Calculated properties

Crystal & Symmetry & Case & Method & Remark & Result \\
\hline
Ag1 Cu3 P4 Sr2 & P$\bar{4}$m2 & neutral Ag$_{\mathrm{i}}$, periodic cell with 30 atoms & rev-vdW-DF2 & - & electronic DOS in a window of about ±0.4 eV centered on the Fermi energy 0.320 states/eV per atom \\
Ta5Nb2 & I4/mmm & (001) surface, 11.5 Å film & DFT (PBEsol) & - & electronic DOS in a window of about ±0.2 eV centered on the Fermi energy 1.224 states/eV per atom \\
copper(II) metasilicate & Pmma & Ge$_{\mathrm{O}}$ (2-fold site), sublattice concentration 1/24 & r2SCAN+D3(BJ) & not the ground state & substitution energy E$_{sub}$ 7.44 eV \\
Hf3 Si2 & P4/mbm & - & WC & - & electronic DOS in a window of about ±0.4 eV centered on the Fermi energy 0.641 states/eV per atom \\
LaNiCuSi2 & - & (100) film, about 8 Å thick (on the ordered crystal's own axes) & DFT (r2SCAN) & - & electronic DOS in a window of about ±0.2 eV centered on the Fermi energy 0.581 states/eV per atom \\
S8 Sn3 Ta1 & P$\bar{3}$m1 & As$_{\mathrm{S}}$ (site 4 of 4), sublattice concentration 1/24 & optB88-vdW & - & electronic DOS in a window of about ±0.4 eV centered on the Fermi energy 0.281 states/eV per atom \\
Ta2AuAl & I4/mmm & (100) surface, 5.8 Å film & DFT (r2SCAN) & - & average nearest-neighbor distance 2.704 Å; vertical distance between the film's topmost and bottommost nuclei 3.883 Å; minimum interatomic distance 2.648 Å \\
Cu1 Te2 Ti6 & - & thin (10$\bar{1}$0)-oriented layer, with a thickness of about 12 Å, orientation given in the ordered crystal's own axes & mBEEF & doubtful: the cells may be in different spin or electronic states, so their differences needn't come from the stated change & electronic DOS in a window of about ±0.2 eV centered on the Fermi energy 1.340 states/eV per atom \\
Al4 As3 In2 Sb3 & P3m1 & Bi$_{\mathrm{Sb}}$ (site 3 of 3), sublattice concentration 1/12 & hybrid DFT (HSE06) & doubtful: it includes the strain energy of another functional's geometry & substitution energy E$_{sub}$ 0.59 eV \\
Ir1 Ta1 Zn2 & I$\bar{4}$m2 & - & hybrid DFT (HSE06) & - & calculated electronic band gap 0.45 eV \\
Al4 Cu1 Ni3 & Im$\bar{3}$m & neutral Al$_{\mathrm{Cu}}$, periodic cell with 32 atoms & hybrid DFT (HSE06) & - & electronic DOS in a window of about ±0.4 eV centered on the Fermi energy 0.226 states/eV per atom \\
Al1 Ca1 F1 Ge1 O4 & C2/c & - & hybrid DFT (HSE06) & - & CBM effective mass 0.43 mₑ \\
Al3 Ge2 Lu3 Ni1 & P$\bar{6}$2m & - & PET-OMat-S (machine-learned potential) & - & E$_{form}$ -0.74 eV atom⁻¹ \\
As1 Sb1 Sn1 Zn1(010) slab & Cc & slab thickness = 4.3 Å & HISS+SOC & doubtful: it includes the strain energy of another functional's geometry & surface energy per unit area 0.50 J m⁻² \\
Co1 Mo1 Ru2 & Pmm2 & - & PET-OMat-S (machine-learned potential) & - & atomic volume 13.4 Å³/atom \\
Mo3 S6 Se2 Ta1 & P$\bar{6}$m2 & P$_{\mathrm{S}}$ (site 3 of 3), sublattice concentration 1/18 & HSE06+D3(BJ) & doubtful: it includes the strain energy of another functional's geometry & substitution energy E$_{sub}$ 1.95 eV \\